Crystal	Method	Remark	Result
gas-phase reaction PtF5 → PtF4 + F	a collision-limit estimate on CCSD(T)//PBE0-D3(BJ)	not checked against measurements; spin-orbit coupling is treated only roughly; the program warned about an electronic state	log10 of an upper bound on the high-pressure rate constant in s⁻¹ at 200 °C 2.8; log10 of an upper bound on the high-pressure rate constant in s⁻¹ at 300 °C 5.2; log10 of an upper bound on the high-pressure rate constant in s⁻¹ at 400 °C 6.9
MoOI$_{2}$(ads) → MoOI(ads) + I(ads) on Si-terminated Mo$_{5}$Si$_{3}$(110)	rev-vdW-DF2	the barrier may be too low, as DFT didn't follow the whole path	molybdenum-iodine distance in the activated complex (bond being broken) 4.23 Å; imaginary frequency of the transition state (magnitude, rigid slab) 19 cm-1; net adsorbate charge at the transition state from Bader analysis -0.32 e; ΔZPE‡ (forward) -0.02 eV